First-principles data

Si (silicon), Si-vacancy-assisted migration of Si-site N, path: the lowest for long-range travel, charge 0 | r2SCAN (remark: a rival form or path lies close; it may have changed its form; this method missed its lab check) | migration barrier at -2% biaxial strain in the (001) plane in the most favourable orientation: 3.372 eV